Calculated properties

* C2H6 adsorbed on Si(100)-(2×1), with one Cl on each dimer atom, coverage 0.85 per nm², intact: r2SCAN+rVV10 closest-contact distance between adsorbate H and surface Cl atoms not bonded to each other 3.07 Å, largest C-H bond length change upon adsorption 0.001 Å, largest change in C-C bond length on adsorption 0.000 Å